- Sc₃SiN₂ (P6₃/mmc, hexagonal): r²SCAN elongation of the equilibrium shape 1.64, flatness of the equilibrium shape 1, share of the equilibrium shape on its main form of face 56 %, mean surface energy of the equilibrium shape 1.64 J/m², formation energy of a 5 nm particle -1.458 eV per atom, sphericity of the equilibrium shape 0.91
- zinc-blende InSb (F-43m): r²SCAN+rVV10 elongation of the equilibrium shape 1, flatness of the equilibrium shape 1, mean surface energy of the equilibrium shape 0.568 J/m², formation energy of a 5 nm particle -0.043 eV per atom, sphericity of the equilibrium shape 0.94
- La₄Ir₆O₁₉ (I23, cubic): r²SCAN (remark: with most of the surface rearranged) elongation of the equilibrium shape 1, flatness of the equilibrium shape 1
- Ruddlesden-Popper Sr₃Mo₂O₇ (I4/mmm, tetragonal): r²SCAN elongation of the equilibrium shape 1, flatness of the equilibrium shape 1.3, share of the equilibrium shape on its main form of face 38 %, mean surface energy of the equilibrium shape 1.10 J/m², formation energy of a 5 nm particle -2.576 eV per atom, sphericity of the equilibrium shape 0.89
- SrTe2 (I4/mcm): r²SCAN+rVV10 elongation of the equilibrium shape 1, flatness of the equilibrium shape 1.13, share of the equilibrium shape on its main form of face 44 %, mean surface energy of the equilibrium shape 0.56 J/m², formation energy of a 5 nm particle -1.195 eV per atom, sphericity of the equilibrium shape 0.94
- TmAgTe2 (P-3m1): r²SCAN+rVV10 (remark: with most of the surface rearranged) elongation of the equilibrium shape 1, flatness of the equilibrium shape 1, mean surface energy of the equilibrium shape 0.52 J/m², formation energy of a 5 nm particle -0.929 eV per atom, sphericity of the equilibrium shape 0.91
- Ho₃AsS₂ (Immm, orthorhombic): r²SCAN+rVV10 elongation of the equilibrium shape 1.01, flatness of the equilibrium shape 1.006, mean surface energy of the equilibrium shape 0.92 J/m², formation energy of a 5 nm particle -1.994 eV per atom, sphericity of the equilibrium shape 0.81
- Li₁₁Sr₃ (Immm, orthorhombic): r²SCAN+rVV10 elongation of the equilibrium shape 1, flatness of the equilibrium shape 1.014, share of the equilibrium shape on its main form of face 24 %, mean surface energy of the equilibrium shape 0.48 J/m², formation energy of a 5 nm particle 0.129 eV per atom, sphericity of the equilibrium shape 0.97
- epsilon-AuSn₂: r²SCAN+rVV10 (remark: with most of the surface rearranged) elongation of the equilibrium shape 1.05, flatness of the equilibrium shape 1.12, share of the equilibrium shape on its main form of face 20 %, mean surface energy of the equilibrium shape 0.849 J/m², formation energy of a 5 nm particle 0.053 eV per atom, sphericity of the equilibrium shape 0.96
- Zr₂NiAl₃ (R3̄m, rhombohedral): r²SCAN elongation of the equilibrium shape 1.09, flatness of the equilibrium shape 1, mean surface energy of the equilibrium shape 1.94 J/m², formation energy of a 5 nm particle -0.387 eV per atom, sphericity of the equilibrium shape 0.97
- Th₅BSb₄ (I4/m, tetragonal): r²SCAN+rVV10 elongation of the equilibrium shape 1, flatness of the equilibrium shape 1.091, share of the equilibrium shape on its main form of face 52 %, mean surface energy of the equilibrium shape 0.90 J/m², formation energy of a 5 nm particle -0.623 eV per atom, sphericity of the equilibrium shape 0.83
- Sr2CuO3 (Immm): r²SCAN+rVV10 elongation of the equilibrium shape 1.05, flatness of the equilibrium shape 1.185, share of the equilibrium shape on its main form of face 37 %, mean surface energy of the equilibrium shape 1.03 J/m², formation energy of a 5 nm particle -2.250 eV per atom, sphericity of the equilibrium shape 0.87
- Ca₄Ir₆O₁₉ (I23, cubic): r²SCAN elongation of the equilibrium shape 1, flatness of the equilibrium shape 1, mean surface energy of the equilibrium shape 1.058 J/m², formation energy of a 5 nm particle -1.415 eV per atom, sphericity of the equilibrium shape 0.94
- NiAs-type scandium monotelluride: r²SCAN elongation of the equilibrium shape 1.19, flatness of the equilibrium shape 1, share of the equilibrium shape on its main form of face 47 %, mean surface energy of the equilibrium shape 0.69 J/m², formation energy of a 5 nm particle -1.200 eV per atom, sphericity of the equilibrium shape 0.93
- HfTi2Ge (Cmcm): r²SCAN elongation of the equilibrium shape 1.01, flatness of the equilibrium shape 1, mean surface energy of the equilibrium shape 1.963 J/m², formation energy of a 5 nm particle -0.281 eV per atom, sphericity of the equilibrium shape 0.93
- Ta₅As₄ (I4/m, tetragonal): r²SCAN+rVV10 elongation of the equilibrium shape 1.49, flatness of the equilibrium shape 1, share of the equilibrium shape on its main form of face 59 %, mean surface energy of the equilibrium shape 1.557 J/m², formation energy of a 5 nm particle -0.365 eV per atom, sphericity of the equilibrium shape 0.88